Simulation summary

We ran DFT-HSE06 on TiTaSi [I4/mmm] and found that its density of states within about 0.4 eV of the Fermi energy is 0.433 states/eV per atom.